DFT results

When holes in CdZn4Te4S (Imm2) is calculated with r²SCAN + spin-orbit coupling, the 600 K Seebeck coefficient when doped to 1e+18 carriers per cubic centimeter is 530 uV/K, the 600 K Seebeck coefficient when doped to 1e+19 carriers per cubic centimeter is 335 uV/K, the 600 K Seebeck coefficient when doped to 1e+20 carriers per cubic centimeter is 163 uV/K and the 600 K Seebeck coefficient when doped to 1e+21 carriers per cubic centimeter is 57 uV/K. When hole-type charge carriers in ordered Ba0.75Sr0.25S (Cmmm) is calculated with r²SCAN + spin-orbit coupling, the 600 K Seebeck coefficient when doped to 1e+18 carriers per cubic centimeter is 738 uV/K, the 600 K Seebeck coefficient when doped to 1e+19 carriers per cubic centimeter is 540 uV/K, the 600 K Seebeck coefficient when doped to 1e+20 carriers per cubic centimeter is 346 uV/K and the 600 K Seebeck coefficient when doped to 1e+21 carriers per cubic centimeter is 174 uV/K. When hole-type charge carriers in Al2 Mg1 Se4 (I-4) is calculated with r²SCAN + spin-orbit coupling, the 600 K Seebeck coefficient when doped to 1e+18 carriers per cubic centimeter is 774 uV/K, the 600 K Seebeck coefficient when doped to 1e+19 carriers per cubic centimeter is 575 uV/K, the 600 K Seebeck coefficient when doped to 1e+20 carriers per cubic centimeter is 378 uV/K and the 600 K Seebeck coefficient when doped to 1e+21 carriers per cubic centimeter is 191 uV/K. We ran HSE06 + spin-orbit coupling on conduction-band electrons in ordered Ba0.5Sr0.5SeO4 (R-3) and found that its 600 K Seebeck coefficient when doped to 1e+18 carriers per cubic centimeter is -498 uV/K, its 600 K Seebeck coefficient when doped to 1e+19 carriers per cubic centimeter is -303 uV/K and its 600 K Seebeck coefficient when doped to 1e+20 carriers per cubic centimeter is -128 uV/K. We ran r²SCAN + spin-orbit coupling on electrons in TiP2S6 (Fdd2) (remark: The undoped crystal's own electrons and holes change the coefficient by 10 μV/K or more up to 10¹⁸ per cm³ at 900 K, and the second set's often at heavier doping and lower temperature too. Those values hang on the gap, and on giving electrons and holes the same relaxation time. r2SCAN usually makes a gap too narrow. HSE06 gives these bands a gap of 2.37 eV) and found that its 600 K Seebeck coefficient when doped to 1e+18 carriers per cubic centimeter is -763 uV/K, its 600 K Seebeck coefficient when doped to 1e+19 carriers per cubic centimeter is -565 uV/K, its 600 K Seebeck coefficient when doped to 1e+20 carriers per cubic centimeter is -366 uV/K and its 600 K Seebeck coefficient when doped to 1e+21 carriers per cubic centimeter is -167 uV/K. We ran HSE06 + spin-orbit coupling on conduction-band electrons in perovskite YGaO3 (Pnma) and found that its 600 K Seebeck coefficient when doped to 1e+18 carriers per cubic centimeter is -480 uV/K, its 600 K Seebeck coefficient when doped to 1e+19 carriers per cubic centimeter is -285 uV/K and its 600 K Seebeck coefficient when doped to 1e+20 carriers per cubic centimeter is -115 uV/K. When conduction-band electrons in Pd5 Se1 Zn1 (P4/mmm) is calculated with r²SCAN + spin-orbit coupling (remark: The undoped crystal's own electrons and holes change the coefficient by 10 μV/K or more up to 10²¹ per cm³ at 300 K, up to 10²¹ at 600 K and up to 10²¹ at 900 K, and the second set's often at heavier doping and lower temperature too. Those values, of which some even have their sign reversed, hang on the overlap, and on giving electrons and holes the same relaxation time. r2SCAN can close a real gap. HSE06 gives these bands no gap), the 600 K Seebeck coefficient when doped to 1e+18 carriers per cubic centimeter is 27 uV/K, the 600 K Seebeck coefficient when doped to 1e+19 carriers per cubic centimeter is 27 uV/K, the 600 K Seebeck coefficient when doped to 1e+20 carriers per cubic centimeter is 28 uV/K and the 600 K Seebeck coefficient when doped to 1e+21 carriers per cubic centimeter is 30 uV/K. When electrons in NbSbO4 (Pnna) is calculated with HSE06 + spin-orbit coupling, the 600 K Seebeck coefficient when doped to 1e+18 carriers per cubic centimeter is -710 uV/K, the 600 K Seebeck coefficient when doped to 1e+19 carriers per cubic centimeter is -511 uV/K, the 600 K Seebeck coefficient when doped to 1e+20 carriers per cubic centimeter is -315 uV/K and the 600 K Seebeck coefficient when doped to 1e+21 carriers per cubic centimeter is -137 uV/K. When conduction-band electrons in F1 O1 Sc1 (P2_1/c) is calculated with HSE06 + spin-orbit coupling (remark: The electrons are so heavy that they may hop rather than move in bands, which the calculation assumes), the 600 K Seebeck coefficient when doped to 1e+18 carriers per cubic centimeter is -835 uV/K, the 600 K Seebeck coefficient when doped to 1e+19 carriers per cubic centimeter is -636 uV/K, the 600 K Seebeck coefficient when doped to 1e+20 carriers per cubic centimeter is -438 uV/K and the 600 K Seebeck coefficient when doped to 1e+21 carriers per cubic centimeter is -241 uV/K. We ran HSE06 + spin-orbit coupling on hole-type charge carriers in S2 Se2 Te3 Y4 (C2/m) and found that its 600 K Seebeck coefficient when doped to 1e+18 carriers per cubic centimeter is 723 uV/K, its 600 K Seebeck coefficient when doped to 1e+19 carriers per cubic centimeter is 524 uV/K, its 600 K Seebeck coefficient when doped to 1e+20 carriers per cubic centimeter is 327 uV/K and its 600 K Seebeck coefficient when doped to 1e+21 carriers per cubic centimeter is 131 uV/K. When conduction-band electrons in Sb2 Ta1 (C2/m) is calculated with r²SCAN + spin-orbit coupling (remark: The undoped crystal's own electrons and holes change the coefficient by 10 μV/K or more up to 10²⁰ per cm³ at 300 K, up to 10²⁰ at 600 K and up to 10²¹ at 900 K, and the second set's often at heavier doping and lower temperature too. Those values hang on the overlap, and on giving electrons and holes the same relaxation time. HSE06 gives these bands no gap), the 600 K Seebeck coefficient when doped to 1e+18 carriers per cubic centimeter is -23 uV/K, the 600 K Seebeck coefficient when doped to 1e+19 carriers per cubic centimeter is -23 uV/K, the 600 K Seebeck coefficient when doped to 1e+20 carriers per cubic centimeter is -31 uV/K and the 600 K Seebeck coefficient when doped to 1e+21 carriers per cubic centimeter is -45 uV/K. We ran HSE06 + spin-orbit coupling on electrons in LaZnSn (P63/mmc) and found that its 600 K Seebeck coefficient when doped to 1e+18 carriers per cubic centimeter is -30 uV/K, its 600 K Seebeck coefficient when doped to 1e+19 carriers per cubic centimeter is -30 uV/K, its 600 K Seebeck coefficient when doped to 1e+20 carriers per cubic centimeter is -30 uV/K and its 600 K Seebeck coefficient when doped to 1e+21 carriers per cubic centimeter is -25 uV/K.